DFT results

clean (100)-oriented TiN surface, MoO2Cl2 adsorbed on a full inhibitor layer of diethyl sulfide (bound by Et2S → C2H5S* + C2H5*; 2.2 per nm²), 1.78 nm² cell by transition-state theory on r2SCAN+rVV10 (remark: not checked against measurements; with estimated vibrations) → Arrhenius activation energy for molecular desorption (400 °C) 2.96 eV, log10 of the frequency factor for molecular desorption in s⁻¹ at 400 °C 19.1, log10(k_des/s⁻¹) for molecular desorption at 250 °C -9.4, log10(k_des/s⁻¹) for molecular desorption at 400 °C -3.0, log10(k_des/s⁻¹) for molecular desorption at 550 °C 1.0
amorphous SiO2 with 4.1 OH per nm², bis(acetylacetonato)dicarbonylruthenium adsorbed on a full inhibitor layer of (dimethylamino)trimethylsilane (bound by SiMe3(NMe2) + H* → SiC3H9* + C2H7N; 2.8 per nm²), less one molecule per cell,, 1.45 nm² cell by transition-state theory on optB88-vdW//r2SCAN+rVV10 (remark: not checked against measurements; crowded by its periodic images; one patch of a glass that a learned potential made; the slab has a lower form; with estimated vibrations) → Arrhenius activation energy for molecular desorption (250 °C) 0.89 eV, log10(k_des/s⁻¹) for molecular desorption at 150 °C 8.1, log10(k_des/s⁻¹) for molecular desorption at 250 °C 10.2, log10(k_des/s⁻¹) for molecular desorption at 350 °C 11.5
clean molybdenum (110) surface, MoO2Cl2 adsorbed on a full inhibitor layer of acetic acid (bound by AcOH → C2H3O* + O* + ½ H2; 3.9 per nm²), less one molecule per cell,, 1.54 nm² cell by transition-state theory on rev-vdW-DF2//r2SCAN+rVV10 (remark: not checked against measurements; with estimated vibrations) → Arrhenius activation energy for molecular desorption (400 °C) 2.14 eV, log10(k_des/s⁻¹) for molecular desorption at 250 °C -2.5, log10(k_des/s⁻¹) for molecular desorption at 400 °C 2.2, log10(k_des/s⁻¹) for molecular desorption at 550 °C 5.1
clean tungsten (110) surface, MoCl5 adsorbed on a full inhibitor layer of trichloro(propyl)silane (bound by Si(nPr)Cl3 → SiC3H7* + 3 Cl*; 1.3 per nm²), 1.48 nm² cell by transition-state theory on optB88-vdW//r2SCAN+rVV10 (remark: not checked against measurements; the inhibitors move aside, over an unknown barrier; with estimated vibrations) → Arrhenius activation energy for molecular desorption (400 °C) 2.93 eV, log10(k_des/s⁻¹) for molecular desorption at 250 °C -9.6, log10(k_des/s⁻¹) for molecular desorption at 400 °C -3.3, log10(k_des/s⁻¹) for molecular desorption at 550 °C 0.7
amorphous Al2O3 with 7.2 OH per nm², WCl5 adsorbed on a full inhibitor layer of (dimethylamino)trimethylsilane (bound by SiMe3(NMe2) + H* → SiC3H9* + C2H7N; 2.7 per nm²), 1.11 nm² cell by transition-state theory on optB88-vdW//r2SCAN+rVV10 (remark: not checked against measurements; one patch of a glass that a learned potential made; the slab has a lower form; with estimated vibrations) → Arrhenius activation energy for molecular desorption (400 °C) 0.73 eV, log10(k_des/s⁻¹) for molecular desorption at 250 °C 9.6, log10(k_des/s⁻¹) for molecular desorption at 400 °C 11.2, log10(k_des/s⁻¹) for molecular desorption at 550 °C 12.2
clean ruthenium (0001) surface, tetrakis(dimethylamido)hafnium adsorbed on a full inhibitor layer of thiophene (bound by thiophene → C4H4S*; 2.5 per nm²), less one molecule per cell,, 1.57 nm² cell by transition-state theory on optB88-vdW//r2SCAN+rVV10 (remark: not checked against measurements; with estimated vibrations) → Arrhenius activation energy for molecular desorption (250 °C) 1.44 eV, log10(k_des/s⁻¹) for molecular desorption at 150 °C 6.4, log10(k_des/s⁻¹) for molecular desorption at 250 °C 9.7, log10(k_des/s⁻¹) for molecular desorption at 350 °C 11.9
a-Si3N4 slab terminated by NH2 (4.3 nm⁻²) and NH (4.3 nm⁻²), (benzene)(1,3-cyclohexadiene)ruthenium adsorbed on a full inhibitor layer of acetylacetone (enol) (bound by Hacac + NH2* → C5H7O2* + NH3; 3.4 per nm²), less one molecule per cell,, 1.16 nm² cell by transition-state theory on r2SCAN+rVV10 (remark: not checked against measurements; one patch of a glass that a learned potential made; the slab has a lower form; with estimated vibrations) → Arrhenius activation energy for molecular desorption (250 °C) 0.58 eV, log10 of the frequency factor for molecular desorption in s⁻¹ at 250 °C 17.9, log10(k_des/s⁻¹) for molecular desorption at 150 °C 11.0, log10(k_des/s⁻¹) for molecular desorption at 250 °C 12.4
monoclinic ZrO2(-111), hydroxylated (4.5 bridging OH per nm²), tetrakis(dimethylamido)hafnium adsorbed on a full inhibitor layer of aniline (bound by aniline + OH* → C6H6N* + H2O; 2.3 per nm²), less one molecule per cell,, 1.33 nm² cell by transition-state theory on HSE06-D3(BJ)//r2SCAN+rVV10 (remark: not checked against measurements; with estimated vibrations) → Arrhenius activation energy for molecular desorption (250 °C) 1.25 eV, log10(k_des/s⁻¹) for molecular desorption at 150 °C 4.2, log10(k_des/s⁻¹) for molecular desorption at 250 °C 7.0, log10(k_des/s⁻¹) for molecular desorption at 350 °C 9.0